DFT results

CaAuAs [F-43m]; PBEsol; theoretical band gap Eg: 0.00 eV